Computed values

We ran HISS on a Si dangling bond (backed by three Si) near the interface of HfO2/SiO2 on Si(001) (model 2) (0.6 Å into the Si from interface 1, the upper (001) face of Si against SiO2, total charge 0, reaction: Si• + H2 → Si-H + H) (remark: one path at one site in one model; the products have a lower arrangement; the same calculation in HSE06 missed its lab check) and found that its energy of the final state relative to the neutral dangling bond alone and H2 in the gas is 1.02 eV.
When a Si dangling bond (backed by three Si, a centre of the Pb family) near the interface of SiO2 on pseudomorphic Si0.75Ge0.25(110) with the in-plane lattice constant of Si (0.9 Å into the Si0.75Ge0.25 from interface 1, total charge 0, reaction: Si• + H2 → Si-H + H) is calculated with LC-ωPBE (remark: one path at one site in one model; the released atom ends up bonded, not free; the products have a lower arrangement; the same calculation in HSE06 missed its lab check), the energy of the final state relative to the neutral dangling bond alone and H2 in the gas is 0.41 eV.
We ran HSE06 on a Si dangling bond back-bonded to three C atoms near the Al2O3/4H-SiC(0001) interface (0.9 Å into the 4H-SiC from interface 1, the Si face, (0001), of 4H-SiC against Al2O3, total charge 0, reaction: Si• + H2 → Si-H + H) (remark: one path at one site in one model; the end was held apart, and is no minimum; this method missed its lab check) and found that its energy of the final state relative to the neutral dangling bond alone and H2 in the gas is 1.18 eV.
When a Ga dangling bond (backed by three N) near the interface of Si3N4 on the polar faces of GaN (0.6 Å into the GaN from interface 1, the Ga face, (0001), of GaN against Si3N4, total charge 0, reaction: Ga• + H2 → Ga-H + H) is calculated with LC-ωPBE (remark: one path at one site in one model; the released atom ends up bonded, not free; an end point may not be fully relaxed; not checked against measurements), the energy of the final state relative to the neutral dangling bond alone and H2 in the gas is 1.23 eV and the reaction energy from separated reactants to separated products is 0.89 eV.
When a Ge dangling bond (backed by three Ge) near the interface of SiO2 on Ge(001) (1.1 Å into the Ge from interface 2, total charge 0, reaction: Ge• + H2 → Ge-H + H) is calculated with r2SCAN (remark: one path at one site in one model; the end was held apart, and is no minimum; not checked against measurements), the energy of the final state relative to the neutral dangling bond alone and H2 in the gas is 1.49 eV.
When the •Si≡O3 defect near the SiO2/Si(001) interface (3.1 Å into the amorphous SiO2 from interface 1, total charge 0, reaction: Si• + H2 → Si-H + H) is calculated with RPBE (remark: one path at one site in one model; an end point may not be fully relaxed; the products have a lower arrangement; the same calculation in HSE06 missed its lab check), the energy of the final state relative to the neutral dangling bond alone and H2 in the gas is 0.56 eV.
When a C DB with three Si nearest neighbours near the interface of SiO2/4H-SiC, polar faces (0.8 Å into the 4H-SiC from interface 2, the C face, (000-1), of 4H-SiC against SiO2, total charge 0, reaction: C• + H2 → C-H + H) is calculated with RPBE (remark: one path at one site in one model; the products have a lower arrangement; the same calculation in HSE06 missed its lab check), the energy of the final state relative to the neutral dangling bond alone and H2 in the gas is 0.96 eV.